Calculated properties

When Be on B's site next to a vacancy of N in BN (F-43m) (charge -1, spin 1/2, about Cs symmetry, nucleus: B with 3 N at 1.54 to 1.57 Å, with the most spin) is calculated with DFT-HSE06 (remark: in a test radical the isotropic part was over 25% off the all-electron value), the principal ¹¹B hyperfine coupling constant of smallest magnitude is 255 MHz, the principal ¹¹B hyperfine coupling constant with the second-largest absolute value is 257 MHz, the largest-magnitude principal value of the ¹¹B hyperfine tensor is 366 MHz and the core contribution to A_iso(¹¹B) is -47.0 MHz.